{"formula": "YScN₂", "sg": "#166", "case": "(101̄0)-oriented surface, 6.7 Å film", "xc": "PBEsol", "surface energy σ [J/m^2]": 2.93}
{"formula": "Sc₄Pt₂AgZn", "sg": "#166", "case": "(112̄0)-oriented surface, 9.3 Å film", "xc": "r2SCAN", "surface energy σ [J/m^2]": 1.28}
{"formula": "Ca₅Zn₄Ga", "sg": "#123", "case": "(101)-oriented surface, 14.2 Å film", "xc": "vdW-DF", "remark": "doubtful: it includes the strain energy of another functional's geometry", "surface energy σ [J/m^2]": 1.07}
{"formula": "SrIrCoB2", "sg": "I-4m2", "case": "(100) surface, 7.5 Å film", "xc": "BEEF-vdW", "remark": "doubtful: it includes the strain energy of another functional's geometry", "surface energy σ [J/m^2]": 1.84}
{"formula": "Ca₂LaCu", "sg": "#99", "case": "(110)-oriented surface, 10.2 Å film", "xc": "LDA", "remark": "doubtful: it includes the strain energy of another functional's geometry", "surface energy σ [J/m^2]": 0.68}
{"formula": "U3O8", "sg": "Cmmm", "case": "(100) surface, 3.5 Å film", "xc": "PBEsol+U", "remark": "doubtful: it includes the strain energy of another functional's geometry", "surface energy σ [J/m^2]": 0.60}
{"formula": "Sr₂Nb₂O₇", "sg": "#12", "case": "(110)-oriented surface, 16.9 Å film", "xc": "HSE03", "remark": "doubtful: it includes the strain energy of another functional's geometry", "surface energy σ [J/m^2]": 0.52}
{"formula": "YZr4N4", "sg": "I4/m", "case": "(001) surface, 6.8 Å film", "xc": "r2SCAN+D3(BJ)-ATM", "surface energy σ [J/m^2]": 1.71}
{"formula": "K₂ThAu₂Te₄", "sg": "#12", "case": "(100)-oriented surface, 8.1 Å film", "xc": "PBEsol", "surface energy σ [J/m^2]": 0.21}
{"formula": "Fr4OCl2", "sg": "I4/mmm", "case": "(100) surface, 8.7 Å film", "xc": "PET-MAD-S 1.6 (machine-learned potential)", "surface energy σ [J/m^2]": 0.13}
{"formula": "bct Sn", "sg": "#139", "case": "(101)-oriented surface, 10.3 Å film", "expt.": "Sn (I41/amd): mean surface energy 0.685 J/m² (solid-vapour, at the melting point)", "xc": "r2SCAN+SOC", "surface energy σ [J/m^2]": 0.34}
{"formula": "PtSi", "sg": "#140", "case": "(110)-oriented surface, 11.6 Å film", "xc": "AM05", "remark": "doubtful: it includes the strain energy of another functional's geometry", "surface energy σ [J/m^2]": 0.99}
{"formula": "Ag₂CuAl₄", "sg": "#44", "case": "(010)-oriented surface, 9.6 Å film", "xc": "PET-OMAD-S (machine-learned potential)", "remark": "doubtful: the cell's symmetry or starting geometry may have kept it from a lower structure", "surface energy σ [J/m^2]": 1.11}
{"formula": "Mn₂Fe₃", "sg": "#12", "case": "(100)-oriented surface, 5.7 Å film", "xc": "PBEsol", "surface energy σ [J/m^2]": 3.36}
{"formula": "HfB", "sg": "#63", "case": "(001)-oriented surface, 11.2 Å film", "xc": "optB88-vdW", "remark": "doubtful: it includes the strain energy of another functional's geometry", "surface energy σ [J/m^2]": 2.85}
{"formula": "MoNi5", "sg": "P-62m", "case": "(10-10) surface, 11.3 Å film", "xc": "PBEsol", "surface energy σ [J/m^2]": 2.78}